Sb4STe5 (P1, #1), Cl_Te (site 3 of 5), 1/15 substitution | r²SCAN+D4 (remark: doubtful: it includes the strain energy of another functional's geometry) | ΔE_sub: -0.30 eV
MgSnAs2 (R3m, #160), (11-20)-oriented surface, 4.3 Å slab | PBEsol | electron affinity χ: 4.17 eV
hexagonal lanthanum(III) chloride (P63/m, #176), S_Cl, 1/18 substitution | PBEsol | M_tot per cell: 1 μB | maximum site-projected spin moment: 0.845 μB
BaLi2GeS4 (I-42m, #121), (100)-oriented surface, 16.7 Å slab | vdW-DF-cx | calculated smallest valence-to-conduction band gap at the same k-point: 2.178 eV [experimental value: bulk BaLi2GeS4 (tetragonal, I-42m): band gap = 3.66 eV]
Mo2Se3Te (P3m1, #156), Te_Se^0 (site 3 of 3), 24-atom supercell, elemental reference states | MACE-MPA-0+D3(BJ) (machine-learned potential) | defect formation energy: 0.69 eV
epsilon-gallium(II) telluride, atomically thin sheet, 2 monolayers | vdW-DF2 (remark: doubtful) | ionisation energy: 4.97 eV [experimental value: GaTe (C2/m): ionisation energy = 4.95 eV]
zircon-type lutetium orthovanadate, (110)-oriented surface, 7.4 Å slab | HSE06 | electron affinity χ: 4.54 eV
SiO2 (silicon dioxide), (0001)-cut slab, roughly 9 Å in thickness, outermost O sites occupied by S | HSE06@PBE | electron affinity χ: 3.74 eV
CdBiO2Br (P21/m, #11) | r²SCAN+D3(BJ)-ATM | E_form: -1.36 eV/atom
WMo3 (P4/mmm) | PBE | mean atomic volume: 15.9 A^3/atom
InGaAsSb (P3m1, #156), Sn_Sb, 1/9 substitution | PBE+D3(BJ) (remark: doubtful: the moment doesn't fit the electron count, so bands are partly filled on this k-mesh) | M_tot per cell: 0.679 μB | maximum site-projected spin moment: 0.071 μB
Pt4GeSi3 (Pm), Sb substituting for Si (site 3 of 3), 1 in 12 | PBE | ΔE_sub: 1.19 eV